| Crystal | Symmetry | Case | Theory | Remark | Result |
|---|---|---|---|---|---|
| Al(CH3)Cl2* → Al(CH3)Cl* + Cl* on Rh(211) | - | - | rev-vdW-DF2 | - | r(Al···Cl) of the scissile bond in the transition structure 2.59 Å; ν‡ (magnitude of the imaginary frequency, fixed slab) 84 cm^-1; net Bader charge of the adsorbate at the transition state 0.51 e; zero-point energy correction to the forward activation energy -0.01 eV |
| bare W(110) surface | - | HfI4 adsorbed, 1.13 nm² cell | transition-state theory on r2SCAN+rVV10 | - | Arrhenius activation energy of molecular desorption at 250 °C 5.42 eV; log10 of the desorption prefactor of the molecularly adsorbed species in s⁻¹ at 250 °C 18.0; log10 of the rate coefficient for molecular desorption in s⁻¹ at 150 °C -46.6; log10 of the rate coefficient for molecular desorption in s⁻¹ at 250 °C -34.3; log10 of the rate coefficient for molecular desorption in s⁻¹ at 350 °C -25.9; log10 of the rate coefficient for molecular desorption in s⁻¹ at 450 °C -19.9 |
| bare Mo(110) versus amorphous SiO2 with 4.1 OH per nm² | - | initial uptake of Mo(CO)6 after the inhibitor benzotriazole (100 Pa; a full layer wherever it stays), precursor at 10 Pa | transition-state theory on rev-vdW-DF2//r2SCAN+rVV10 (no better than guessing on published processes) | this method missed its lab check on sticking probabilities; first steps on ideal surfaces, not a film's selectivity; one patch of a glass that a learned potential made; the limits are for a further step that takes 1 s or no time; the slab has a lower form; this approach missed its lab check on selectivity; uptake on Mo(110) is rough; uptake on SiO2 may be too low | lower estimate of log10 of the relative uptake rate, Mo(110) vs. SiO2, at T = 250 °C 10.0; lower estimate of log10 of the relative uptake rate, Mo(110) vs. SiO2, at T = 350 °C 6.1; upper bound of log_10(r_Mo(110)/r_SiO2), r = uptake rate, at 250 °C 13.4; upper bound of log_10(r_Mo(110)/r_SiO2), r = uptake rate, at 350 °C 11.6 |
| amorphous In-Zn-O with In:Zn = 5:1 | - | O atom (of those within 4 Å) whose 1s level changes most at an O vacancy holding one H (charge +1) | HSE06 ΔSCF on r2SCAN geometries | not checked against measurements; a learned potential made the glass; without the cell's charged background, about 0.2 eV higher per unit of positive charge | mean O 1s core-level binding-energy shift over 6 sites (relative to the O mean in the defect-free film) 0.26 eV; lowest O 1s core-level shift among 6 sites, relative to the mean O 1s binding energy of the defect-free film -0.23 eV; O 1s core-level binding energy shift relative to the O average in the defect-free film (maximum over 6 sites) 0.73 eV |
| hydrogen interstitial near the heterointerface of an amorphous SiO2 film on amorphous InGaZnO4 | - | 6.0 Å into the amorphous SiO2 from interface 2, bonded to 1 O at charge +1, bonded to 1 Si at charge -1, Fermi level at the VBM of amorphous InGaZnO4, against H2 molecules | r2SCAN | one site in one model; not checked against measurements | formation energy of the defect with charge q = 0 2.28 eV |
| Si(100)-(2×1):H,NH2 with one of each on every dimer and all NH2 along the same edge of the row | - | Hf atom (in C9H24HfN3; bonded to 3 N, and to 2 N of the surface) of the adsorbed product of the step N-H* + Hf(NEtMe)4 → N-Hf(NEtMe)3* + HNEtMe, coverage 0.85 per nm² | r2SCAN ΔSCF on r2SCAN+rVV10 geometries | not checked against measurements; the product may have lower forms; less sure, as electrons probably drifted into a level that the hole pulls down; less sure for a transition metal in a compound | Hf 4f7/2 core-level shift with respect to Hf bound to 4 N in gas-phase TEMAH -0.85 eV; final-state (screening) part of the Hf 4f7/2 shift (relative to Hf bonded to 4 N in gaseous Hf(NEtMe)4) -1.11 eV |
| the gas-phase dissociative electron attachment e⁻ + GeH3(OtBu) → GeH2(OtBu)⁻ + H | - | - | r2SCAN-D4//ωB97X-D3(BJ) | not checked against measurements | thermochemical threshold at 0 K 1.64 eV |
| Ru(0001) surface with a monolayer of hydrogen adsorbed at fcc hollow sites | - | surface Ru atom (bonded to 2 H and 9 Ru, and to Mo of the adsorbate; 0.7 Å above the adsorbate-free surface's top heavy atom) beside reacted Mo(NMe2)4 (turned into C8H25MoN4 (with H from the slab, on Ru)), coverage 0.99 per nm² | PBEsol ΔSCF on r2SCAN+rVV10 geometries | its lab check passed, but had no case like this; other products may be lower | binding energy Eb of the ruthenium 3d5/2 level with respect to the Fermi energy after calibration to one experimental line 279.95 eV; Ru 3d5/2 core-level shift with respect to the substrate line -0.04 eV |
| bare Mo(110) | - | reaction C5H13O2Si* + H2O → C5H14O3Si + H* at a full inhibitor layer of trimethoxy(propyl)silane (bound by Si(nPr)(OMe)3 → SiC5H13O2* + CH2O* + ½ H2; 2.0 per nm²), 1.54 nm² cell, gas at 10 Pa | transition-state theory on optB88-vdW//r2SCAN+rVV10 | r2SCAN+rVV10 missed its lab check on layers' densities and losses; a higher saddle may lie on the way; a lower path may exist; with estimated vibrations | log10[k(250 °C)/s⁻¹] for the adsorbed precursor state reacting -5.3 |
| wurtzite ZnO (11-20) slab model (space group P63mc, 10 cation layers, no substrate) | - | with 1 NH3 taken up on each face per 29 Å² cell | one-shot HSE06 on r2SCAN+rVV10 orbitals and geometries | not checked against measurements; sensitive to the arrangement of H; the k-mesh can miss a band edge | ionization energy averaged over both surfaces 5.39 eV; E_vac − E_CBM averaged over both faces 2.56 eV; calculated VBM–CBM gap (counting any surface states) 2.83 eV |
| Si dangling bond (backed by two N and one O) with added O near the interface of Si4O5N2 on Si(001) | - | 1.9 Å into the amorphous Si4O5N2 from interface 1 | HSE06 | one site in one model; the site was built around H, so may be tight; a lower structure may be missing; the passivant also bonds to other atoms; not checked against measurements | passivation energy E_pass vs. molecular O2 (EF = Ev + Eg/2 of Si, exothermic if negative) -3.40 eV; passivation reaction energy (negative if exothermic) from H2O, releasing H2 (Fermi level at mid-gap of Si) -0.78 eV |
| gas-phase proton-transfer reaction SiCl4 + H2O → SiCl3OH + HCl | - | - | transition-state theory with Eckart tunneling on PBE0-D3(BJ)//ωB97X-D3(BJ) | the same calculation in ωB97M-V missed its lab check on rates | log₁₀ of the second-order rate constant (cm³ molecule⁻¹ s⁻¹) in the infinite-pressure limit at 100 °C -24.6; log₁₀ of the second-order rate constant (cm³ molecule⁻¹ s⁻¹) in the infinite-pressure limit at 200 °C -22.1; log₁₀ of the second-order rate constant (cm³ molecule⁻¹ s⁻¹) in the infinite-pressure limit at 300 °C -20.4; log₁₀ of the second-order rate constant (cm³ molecule⁻¹ s⁻¹) in the infinite-pressure limit at 400 °C -19.2 |
| Gd-substituted wurtzite Ga0.75Sc0.25N (8.33% cation-site substitution) | - | stress-free, one quasi-random Ga32Sc12Gd4N48 cell, lowest unconstrained path found for polarization reversal in 48 formula units | r2SCAN | not checked against measurements | polarization reversal barrier 74.6 meV per formula unit |
| amorphous phase of In-Ga-Zn-O with 5:1:3 cation stoichiometry | - | O atom (bonded to 2 In, 1 Ga and 1 Zn at 2.05 to 2.13 Å), defect-free, quenched sample 3 | r2SCAN | such values missed their lab check; a learned potential made the glass | ¹⁷O quadrupole coupling C_Q (eQV_zz/h) 2.72 MHz; EFG asymmetry parameter η 0.83 |
| antiparallel bilayer of HfSe2 on ZrSe2 midway between AbC AcB and AbC BaC stacking | - | sites lettered from the bottom, anions in capitals, strained to a common lattice | rev-vdW-DF2 | not checked against measurements; sensitive to the choice of valence shells | ΔE vs. AbC AcB stacking 14.52 meV per unit cell; van der Waals gap (distance between facing atomic planes) 3.175 Å |
| monoclinic zirconium(IV) oxide | - | substitutional Cu on the Zr site, charge +2, spin 3/2, about C1 symmetry, nucleus: O with 1 Cu at 1.84 Å and 2 Zr at 2.36 to 2.42 Å, with the most spin | HSE06 | a lower, rearranged state exists; the ground state is unsure | ¹⁷O A_iso -20.9 MHz; ¹⁷O axial hyperfine parameter b with A∥ = a + 2b -42.8 MHz; CQ(¹⁷O) -12.8 MHz; EFG asymmetry parameter η 0.67; Voronoi atomic spin population ρ 0.912 electrons; l = 0 projected spin population in the atom's PAW sphere 0.014 electrons |
| step Rh(CH3CH(CH2)CH3)* → Rh* + CH3CH(CH2)CH3* on the Al/Rh-terminated RhAl(110) surface | - | - | r2SCAN+rVV10//rev-vdW-DF2 | the same calculation in rev-vdW-DF2 missed its lab check | barrier height from the adsorbed reactant to the transition state 0.91 eV |
| an N dangling bond (backed by three Ga) with added H near the interface of Al2O3 on Al0.25Ga0.75N(0001) | - | 1.2 Å into the Al0.25Ga0.75N from interface 2, the N face, (000-1), of Al0.25Ga0.75N against Al2O3 | r2SCAN | one site in one model; a lower structure may be missing; not checked against measurements | binding energy (positive if bound) relative to interstitial H 5.0 Å into the Al0.25Ga0.75N (Fermi level at the VBM of Al0.25Ga0.75N) 2.25 eV; binding energy (positive if bound) relative to interstitial H 5.0 Å into the Al0.25Ga0.75N (Fermi level at mid-gap of Al0.25Ga0.75N) 3.24 eV; binding energy (positive if bound) relative to interstitial H 5.0 Å into the Al0.25Ga0.75N (Fermi level at the CBM of Al0.25Ga0.75N) 2.05 eV |
| gas-phase dissociative electron attachment e⁻ + ZnMe(SMe) → Zn(SMe)⁻ + CH3 | - | - | B2GP-PLYP-D3(BJ)//ωB97X-D3(BJ) | not checked against measurements | thermochemical threshold at 0 K 1.40 eV |
| C | Fd-3m | N on C's site, in its lowest form at each charge | HSE06 | - | (0/-) defect level above the top of the valence band 4.61 eV; dε(0/-1)/dP, referenced to the VBM 5 meV/GPa; pressure coefficient of the depth of the (0/-1) charge transition level below the conduction band edge 0 meV/GPa |
| the aqueous cleavage of the Ge-Ge bond of GeH2(OH)-GeH3 (a cluster model of germanium) by OH⁻ | - | 3 further explicit waters, etchant at 1 mol/L, associative path | r2SCAN-D4/SMD//B3LYP-D4 | this method missed its lab check; the change with temperature is unreliable; ωB97M-V's barriers for Ge and SiGe are far above those from measured etch rates | log10(k_Eyring/s⁻¹) per bond at 80 °C with 1 mol/L etchant 1.1 |
| low-cristobalite SiO2 (101) facet carrying trimethylsilyloxy groups at 2.4/nm² and OH at 2.4/nm² | - | surface O atom (bonded to H and Si, and to Hf of the adsorbate; 3.3 Å below the adsorbate-free surface's top heavy atom) beside intact adsorbed HfBr4, coverage 0.61 per nm² | HSE06 ΔSCF on r2SCAN+rVV10 geometries | its lab check passed, but had no case like this; one of several forms of this termination | O 1s binding energy (referenced to the vacuum level of the adsorbate-free surface, calibrated to one measured line) 538.80 eV; O 1s core-level shift with respect to the substrate line 1.57 eV |
| gaseous SiH2FCl⁺ | - | doublet, cation of: chlorofluorosilane | ωB97X-D3(BJ) | - | lowest integrated spin density on a single H atom (Hirshfeld partitioning) 0.03; highest Hirshfeld atomic spin density on any H atom 0.29; Hirshfeld Nα − Nβ for the F atom 0.02; Hirshfeld Nα − Nβ for the Cl atom 0.49 |
| β-Ga2O3 | C2/m | Se on O's site, in its lowest form at each charge | HSE06 | not checked against measurements | change in charged-state formation energy at EF = VBM, q = +2, hydrostatic ΔV/V = -1.5% 234 meV; change in charged-state formation energy at EF = VBM, q = +2, hydrostatic ΔV/V = +1.5% -234 meV; E_form(ε_biax = -2%) − E_form(ε_biax = 0), (001) plane, q = +2, EF = EV 273 meV; E_form(ε_biax = +2%) − E_form(ε_biax = 0), (001) plane, q = +2, EF = EV -77 meV; change in defect formation energy at -1% strain under uniaxial stress along [100], charge state +2, Fermi level at the VBM -23 meV; change in defect formation energy at +1% strain under uniaxial stress along [100], charge state +2, Fermi level at the VBM 26 meV |